Simulation summary

DD-r2SCANH run on TlNiGaF6 (space group P312, no. 149), neutral missing F atom, supercell of 27 atoms finished: theoretical largest energy gap near the Fermi level = 4.103 eV, theoretical occupied-unoccupied gap = 4.103 eV, M_tot per cell = 5 μ_B, maximum site-projected spin moment = 1.854 μ_B